PBEsol on r2SCAN geometries predicts that vacancy-mediated nickel diffusion in molybdenum monocarbide (P-6m2) (on C's site, paired with a vacancy of C, rich limits set by the pure elements or spontaneous vacancies, ignoring other compounds) (remark: the same calculation in r2SCAN missed its lab check; diffusion in real samples may be far faster) has an activation energy for diffusion including vacancy formation in the molybdenum-rich limit of 3.23 eV and an activation energy for diffusion including vacancy formation in the carbon-rich limit of 3.68 eV.
r2SCAN meta-GGA predicts that tetragonal MoSi$_2$(110) ∥ TiN(001) coincidence interface with P on an Mo site (one solute atom per 1.06 nm², matched at 6:12 surface cells, rotated by 1.7°, TiN strained by 2.7% and -3.8%) (remark: not checked against measurements; an idealized interface, with no sites tried inside the TiN) has a surface segregation energy of a substitutional solute from bulk MoSi$_2$ onto the MoSi$_2$ fracture surface (< 0 when bound) of -5.83 eV.